First-principles data

FeH2Cl2 (Cccm) by r²SCAN+U+rVV10 => closest H–H contact distance 0.75 Å, minimum Fe–Cl interatomic distance 2.32 Å
Sr2NiAuIn4 (Amm2) by r2SCAN meta-GGA => minimum Ni–In interatomic distance 2.67 Å, minimum Au–In interatomic distance 2.83 Å, minimum Sr–Ni interatomic distance 3.12 Å, minimum Sr–Au interatomic distance 3.20 Å
HfTi2Al5 (I4/mmm) by r2SCAN meta-GGA => minimum Ti–Al interatomic distance 2.74 Å, minimum Hf–Al interatomic distance 2.82 Å
Ca2EuCu2O4Cl2 (I4/mmm) by r²SCAN+U => minimum Cu–O interatomic distance 1.96 Å, minimum Ca–O interatomic distance 2.51 Å, minimum Eu–O interatomic distance 2.53 Å, minimum Cu–Cl interatomic distance 2.74 Å